BiIn4SnSe8 [R3m]
functional: r²SCAN+rVV10
permittivity at 633 nm (ε1): 8.5
permittivity at 633 nm (ε2): 2.7

SnMnMo2N [P4/mmm]
functional: r2SCAN
permittivity at 633 nm (ε1): -2.6
permittivity at 633 nm (ε2): 23